First-principles data

compound	space group	method	volume [Å³ per atom]
GdAu₂Pb	Fm-3m, cubic	PET-OMat-S (machine-learned potential)	23.3